First-principles data

Calculations on Zn₃Lu in Pnma, no. 62 (r2SCAN-relaxed structure, b < a < c) with r2SCAN + Boltzmann transport with a constant mean free path (remark: not checked against measurements) yield a transverse ordinary magnetoresistance Δρ/ρ0 (three-axis mean, B × mean free path = 100 T·nm) of 2.8 %, a transverse ordinary magnetoresistance Δρ/ρ0 (three-axis mean, B × mean free path = 1000 T·nm) of 55 %, an orbital LMR at B × MFP = 100 T nm (mean of three axes) of 0.89 % and an orbital LMR at B × MFP = 1000 T nm (mean of three axes) of 15 %. With HSE06 + Boltzmann transport with a constant mean free path, we obtain for Tl₂Mg₅ in Ibam, no. 72 (geometry optimized at the r²SCAN level, axis convention c < a < b) (remark: not checked against measurements) a transverse ordinary magnetoresistance Δρ/ρ0 (three-axis mean, B × mean free path = 100 T·nm) of 4.8 %, a transverse ordinary magnetoresistance Δρ/ρ0 (three-axis mean, B × mean free path = 1000 T·nm) of 78 %, an orbital LMR at B × MFP = 100 T nm (mean of three axes) of 2.5 % and an orbital LMR at B × MFP = 1000 T nm (mean of three axes) of 29 %. With HSE06 + Boltzmann transport with a constant mean free path, we obtain for BiAg₂O₃ in Pnna, no. 52 (r2SCAN-relaxed structure, a < b < c) (remark: not checked against measurements; its Fermi surface is small, so slight doping could change this greatly) a transverse ordinary magnetoresistance Δρ/ρ0 (three-axis mean, B × mean free path = 100 T·nm) of 8.8 %, a transverse ordinary magnetoresistance Δρ/ρ0 (three-axis mean, B × mean free path = 1000 T·nm) of 230 %, an orbital LMR at B × MFP = 100 T nm (mean of three axes) of 5.5 % and an orbital LMR at B × MFP = 1000 T nm (mean of three axes) of 48 %. With r2SCAN with spin–orbit coupling + Boltzmann transport with a constant mean free path, we obtain for Li2PtGa in F-43m (r2SCAN structure) (remark: not checked against measurements) a transverse ordinary magnetoresistance Δρ/ρ0 (three-axis mean, B × mean free path = 100 T·nm) of 0.29 %, a transverse ordinary magnetoresistance Δρ/ρ0 (three-axis mean, B × mean free path = 1000 T·nm) of 15 %, an orbital LMR at B × MFP = 100 T nm (mean of three axes) of 0.15 % and an orbital LMR at B × MFP = 1000 T nm (mean of three axes) of 6.4 %. Calculations on PdSr₂ in Pnma, no. 62 (r2SCAN-relaxed structure, b < a < c) with HSE06 + Boltzmann transport with a constant mean free path (remark: not checked against measurements) yield a transverse ordinary magnetoresistance Δρ/ρ0 (three-axis mean, B × mean free path = 100 T·nm) of 2.8 %, a transverse ordinary magnetoresistance Δρ/ρ0 (three-axis mean, B × mean free path = 1000 T·nm) of 100 %, an orbital LMR at B × MFP = 100 T nm (mean of three axes) of 0.81 % and an orbital LMR at B × MFP = 1000 T nm (mean of three axes) of 13 %. Calculations on half-Heusler LiInSn in F-43m (r2SCAN structure) with PBEsol + Boltzmann transport with a constant mean free path (remark: not checked against measurements) yield a transverse ordinary magnetoresistance Δρ/ρ0 (three-axis mean, B × mean free path = 100 T·nm) of 4.9 %, a transverse ordinary magnetoresistance Δρ/ρ0 (three-axis mean, B × mean free path = 1000 T·nm) of 200 %, an orbital LMR at B × MFP = 100 T nm (mean of three axes) of 4.3 % and an orbital LMR at B × MFP = 1000 T nm (mean of three axes) of 110 %. With LAK + Boltzmann transport with a constant mean free path, we obtain for CdPt₅As in P4/mmm, no. 123 (relaxed using the r2SCAN functional) (remark: not checked against measurements) a transverse ordinary magnetoresistance Δρ/ρ0 (three-axis mean, B × mean free path = 100 T·nm) of 1.9 %, a transverse ordinary magnetoresistance Δρ/ρ0 (three-axis mean, B × mean free path = 1000 T·nm) of 39 %, an orbital LMR at B × MFP = 100 T nm (mean of three axes) of 0.75 % and an orbital LMR at B × MFP = 1000 T nm (mean of three axes) of 14 %. Calculations on B2 YAu in Pm-3m (r2SCAN structure) with PBEsol + Boltzmann transport with a constant mean free path (remark: not checked against measurements) yield a transverse ordinary magnetoresistance Δρ/ρ0 (three-axis mean, B × mean free path = 100 T·nm) of 0.60 %, a transverse ordinary magnetoresistance Δρ/ρ0 (three-axis mean, B × mean free path = 1000 T·nm) of 20 %, an orbital LMR at B × MFP = 100 T nm (mean of three axes) of 0.21 % and an orbital LMR at B × MFP = 1000 T nm (mean of three axes) of 4.7 %. Calculations on GaTi₂N MAX phase (relaxed using the r2SCAN functional) with LAK + Boltzmann transport with a constant mean free path (remark: not checked against measurements) yield a transverse ordinary magnetoresistance Δρ/ρ0 (three-axis mean, B × mean free path = 100 T·nm) of 1.3 %, a transverse ordinary magnetoresistance Δρ/ρ0 (three-axis mean, B × mean free path = 1000 T·nm) of 36 %, an orbital LMR at B × MFP = 100 T nm (mean of three axes) of 0.45 % and an orbital LMR at B × MFP = 1000 T nm (mean of three axes) of 10 %. With HSE06 + Boltzmann transport with a constant mean free path, we obtain for RuY₃ in Pnma, no. 62 (geometry optimized at the r²SCAN level, axis convention c < a < b) (remark: not checked against measurements) a transverse ordinary magnetoresistance Δρ/ρ0 (three-axis mean, B × mean free path = 100 T·nm) of 5.0 %, a transverse ordinary magnetoresistance Δρ/ρ0 (three-axis mean, B × mean free path = 1000 T·nm) of 110 %, an orbital LMR at B × MFP = 100 T nm (mean of three axes) of 3.0 % and an orbital LMR at B × MFP = 1000 T nm (mean of three axes) of 48 %. Calculations on Cu₃Pt₉B₅ in P6̄2m, no. 189 (relaxed using the r2SCAN functional) with r2SCAN with spin–orbit coupling + Boltzmann transport with a constant mean free path (remark: not checked against measurements) yield a transverse ordinary magnetoresistance Δρ/ρ0 (three-axis mean, B × mean free path = 100 T·nm) of 1.7 %, a transverse ordinary magnetoresistance Δρ/ρ0 (three-axis mean, B × mean free path = 1000 T·nm) of 61 %, an orbital LMR at B × MFP = 100 T nm (mean of three axes) of 0.68 % and an orbital LMR at B × MFP = 1000 T nm (mean of three axes) of 23 %. Calculations on ThCr2Si2-type Co₂ScSi₂ (relaxed using the r2SCAN functional) with HSE06 + Boltzmann transport with a constant mean free path (remark: not checked against measurements) yield a transverse ordinary magnetoresistance Δρ/ρ0 (three-axis mean, B × mean free path = 100 T·nm) of 0.25 %, a transverse ordinary magnetoresistance Δρ/ρ0 (three-axis mean, B × mean free path = 1000 T·nm) of 11 %, an orbital LMR at B × MFP = 100 T nm (mean of three axes) of 0.14 % and an orbital LMR at B × MFP = 1000 T nm (mean of three axes) of 8.8 %. Calculations on Cu3Au-type Pt₃Ti (relaxed using the r2SCAN functional) with PBEsol + Boltzmann transport with a constant mean free path (remark: not checked against measurements) yield a transverse ordinary magnetoresistance Δρ/ρ0 (three-axis mean, B × mean free path = 100 T·nm) of 2.5 %, a transverse ordinary magnetoresistance Δρ/ρ0 (three-axis mean, B × mean free path = 1000 T·nm) of 75 %, an orbital LMR at B × MFP = 100 T nm (mean of three axes) of 0.38 % and an orbital LMR at B × MFP = 1000 T nm (mean of three axes) of 6.1 %. With r2SCAN + Boltzmann transport with a constant mean free path, we obtain for Bi₃Ba₂ in Immm, no. 71 (r2SCAN-relaxed structure, a < b < c) (remark: not checked against measurements; without dispersion, so weakly bound layers or chains may lie too far apart) a transverse ordinary magnetoresistance Δρ/ρ0 (three-axis mean, B × mean free path = 100 T·nm) of 2.2 %, a transverse ordinary magnetoresistance Δρ/ρ0 (three-axis mean, B × mean free path = 1000 T·nm) of 48 %, an orbital LMR at B × MFP = 100 T nm (mean of three axes) of 1.4 % and an orbital LMR at B × MFP = 1000 T nm (mean of three axes) of 23 %. Calculations on Fe3C-type Pd₃Si (geometry optimized at the r²SCAN level, axis convention c < a < b) with r2SCAN + Boltzmann transport with a constant mean free path (remark: not checked against measurements) yield a transverse ordinary magnetoresistance Δρ/ρ0 (three-axis mean, B × mean free path = 100 T·nm) of 3.1 %, a transverse ordinary magnetoresistance Δρ/ρ0 (three-axis mean, B × mean free path = 1000 T·nm) of 84 %, an orbital LMR at B × MFP = 100 T nm (mean of three axes) of 1.9 % and an orbital LMR at B × MFP = 1000 T nm (mean of three axes) of 30 %. Calculations on CuLaSi in P6₃/mmc, no. 194 (relaxed using the r2SCAN functional) with LAK + Boltzmann transport with a constant mean free path (remark: not checked against measurements) yield a transverse ordinary magnetoresistance Δρ/ρ0 (three-axis mean, B × mean free path = 100 T·nm) of 2.0 %, a transverse ordinary magnetoresistance Δρ/ρ0 (three-axis mean, B × mean free path = 1000 T·nm) of 65 %, an orbital LMR at B × MFP = 100 T nm (mean of three axes) of 0.28 % and an orbital LMR at B × MFP = 1000 T nm (mean of three axes) of 4.8 %. With r2SCAN + Boltzmann transport with a constant mean free path, we obtain for SrNi2Sb2 in I4/mmm (r2SCAN structure) (remark: not checked against measurements) a transverse ordinary magnetoresistance Δρ/ρ0 (three-axis mean, B × mean free path = 100 T·nm) of 0.73 %, a transverse ordinary magnetoresistance Δρ/ρ0 (three-axis mean, B × mean free path = 1000 T·nm) of 24 %, an orbital LMR at B × MFP = 100 T nm (mean of three axes) of 0.17 % and an orbital LMR at B × MFP = 1000 T nm (mean of three axes) of 6.2 %. Calculations on SrLiGe₂ in Pnma, no. 62 (r2SCAN-relaxed structure, b < a < c) with r2SCAN + Boltzmann transport with a constant mean free path (remark: not checked against measurements) yield a transverse ordinary magnetoresistance Δρ/ρ0 (three-axis mean, B × mean free path = 100 T·nm) of 0.73 %, a transverse ordinary magnetoresistance Δρ/ρ0 (three-axis mean, B × mean free path = 1000 T·nm) of 37 %, an orbital LMR at B × MFP = 100 T nm (mean of three axes) of 0.42 % and an orbital LMR at B × MFP = 1000 T nm (mean of three axes) of 13 %. With LAK + Boltzmann transport with a constant mean free path, we obtain for A15 V₃As (relaxed using the r2SCAN functional) (remark: not checked against measurements) a transverse ordinary magnetoresistance Δρ/ρ0 (three-axis mean, B × mean free path = 100 T·nm) of 5.0 %, a transverse ordinary magnetoresistance Δρ/ρ0 (three-axis mean, B × mean free path = 1000 T·nm) of 100 %, an orbital LMR at B × MFP = 100 T nm (mean of three axes) of 1.5 % and an orbital LMR at B × MFP = 1000 T nm (mean of three axes) of 18 %. Calculations on CrB-type ZrAl in Cmcm (r2SCAN structure, axes a < c < b) with r2SCAN + Boltzmann transport with a constant mean free path (remark: not checked against measurements) yield a transverse ordinary magnetoresistance Δρ/ρ0 (three-axis mean, B × mean free path = 100 T·nm) of 0.80 %, a transverse ordinary magnetoresistance Δρ/ρ0 (three-axis mean, B × mean free path = 1000 T·nm) of 27 %, an orbital LMR at B × MFP = 100 T nm (mean of three axes) of 0.45 % and an orbital LMR at B × MFP = 1000 T nm (mean of three axes) of 11 %. With r2SCAN + Boltzmann transport with a constant mean free path, we obtain for Rh₃LaB₂ in P6/mmm, no. 191 (relaxed using the r2SCAN functional) (remark: not checked against measurements) a transverse ordinary magnetoresistance Δρ/ρ0 (three-axis mean, B × mean free path = 100 T·nm) of 0.84 %, a transverse ordinary magnetoresistance Δρ/ρ0 (three-axis mean, B × mean free path = 1000 T·nm) of 36 %, an orbital LMR at B × MFP = 100 T nm (mean of three axes) of 0.38 % and an orbital LMR at B × MFP = 1000 T nm (mean of three axes) of 11 %. With HSE06 + Boltzmann transport with a constant mean free path, we obtain for B2 CdSc (relaxed using the r2SCAN functional) (remark: not checked against measurements) a transverse ordinary magnetoresistance Δρ/ρ0 (three-axis mean, B × mean free path = 100 T·nm) of 0.83 %, a transverse ordinary magnetoresistance Δρ/ρ0 (three-axis mean, B × mean free path = 1000 T·nm) of 20 %, an orbital LMR at B × MFP = 100 T nm (mean of three axes) of 0.14 % and an orbital LMR at B × MFP = 1000 T nm (mean of three axes) of 2.2 %. With r2SCAN + Boltzmann transport with a constant mean free path, we obtain for MnP-type nickel monosilicide in Pnma, no. 62 (r2SCAN-relaxed structure, b < a < c) (remark: not checked against measurements) a transverse ordinary magnetoresistance Δρ/ρ0 (three-axis mean, B × mean free path = 100 T·nm) of 1.1 %, a transverse ordinary magnetoresistance Δρ/ρ0 (three-axis mean, B × mean free path = 1000 T·nm) of 26 %, an orbital LMR at B × MFP = 100 T nm (mean of three axes) of 0.35 % and an orbital LMR at B × MFP = 1000 T nm (mean of three axes) of 8.4 %. With HSE06 + Boltzmann transport with a constant mean free path, we obtain for Ni3Sn-type lanthanum trialuminide (relaxed using the r2SCAN functional) (remark: not checked against measurements) a transverse ordinary magnetoresistance Δρ/ρ0 (three-axis mean, B × mean free path = 100 T·nm) of 3.5 %, a transverse ordinary magnetoresistance Δρ/ρ0 (three-axis mean, B × mean free path = 1000 T·nm) of 75 %, an orbital LMR at B × MFP = 100 T nm (mean of three axes) of 1.5 % and an orbital LMR at B × MFP = 1000 T nm (mean of three axes) of 27 %.